Calculated properties

ωB97X-D3(BJ) run on the product complex of the gas-phase abstraction HfF4 + SiCl3 → HfF3 + SiCl3F, doublet finished: Hf-F distance (bond that the reaction breaks) = 2.35 Å, Hf-F Mayer bond order (bond that the reaction breaks) = 0.22, Si-F distance (bond that the reaction forms) = 1.67 Å, Si-F Mayer bond order (bond that the reaction forms) = 0.89